{"formula": "ScIr4Ga3", "sg": "P4/mmm", "xc": "r2SCAN", "orbital-resolved DOS at EF for Sc 3d (eV⁻¹ per Sc atom)": 0.12, "orbital-resolved DOS at EF for Ir 5d (eV⁻¹ per Ir atom)": 0.28, "orbital-resolved DOS at EF for Ga 4s (eV⁻¹ per Ga atom)": 0.033, "orbital-resolved DOS at EF for Ga 4p (eV⁻¹ per Ga atom)": 0.086}